First-principles data

AFQMC on the volume (with the RPA's size correction) run on GaMg2SbN4 [#7] finished: volume by AFQMC = 12.95 Å³ per atom, correction by AFQMC to the volume = 0.5 %, bulk modulus by AFQMC = 135.4 GPa
an optimally tuned hybrid (PBE-based) run on TaCuAg2Te4 [#111] finished: tuned share of exact exchange at short range = 25.0 %, spread of the Wannier function that it's tuned on = 3.46 Å²
r²SCAN+rVV10 run on VZn2O4 [#91] (remark: the magnetic order is undecided) finished: largest atomic moment = 0.80 μB, magnetisation = 0.16 T, lead of parallel spins over the best other order = 0.0 meV per magnetic atom
r²SCAN+DMFT at 600 K with a fixed double counting run on NbTi2Si [#63] finished: magnetic ions' share of the states at the poorer edge of the gap by DMFT, taken as 0 if there is no gap or a wide band sets it = 0.00 %
r²SCANh run on PbZrO4 [I41/a] finished: volume = 12.0 Å³ per atom
r²SCAN run on ZnNi10P3 [#164] finished: formation energy = -0.42 eV per atom
derived from diffusion Monte Carlo on cohesion (with LDA's fixed nodes) and from the RPA on formation and cohesion (on r²SCAN's orbitals) run on S [Pnnm] finished: shortfall of the RPA's cohesive energy = 0.16 eV per atom
r²SCAN run on CoFe4 [#139] finished: largest atomic moment = 2.90 μB, magnetisation = 2.51 T, size of the spin polarisation at Fermi level = 39 %, lead of parallel spins over the best other order = 151 meV per magnetic atom